DFT results

Task: estimate the HSE06+BSE result for O (Cmcm).
Answer: median ħω of optical transitions 0.706 eV

Task: estimate the HLE16 result for BaPbTi2O6 (Pmm2).
Answer: calculated band gap 2.20 eV